Computed values

* otherwise H-covered Si(001)-2×1, reaction SnH3* + H* → SnH2* + H2(g) (elimination from an adsorbed fragment; the group's H leaves with the other site's H) at neighbouring atoms of two dimers in one row (Ge-SnH3 and Ge-H), 2.36 nm² cell: r2SCAN+rVV10 (remark: the path's product lies well above the lowest) zero-point energy correction to the reaction energy to the separated products -0.14 eV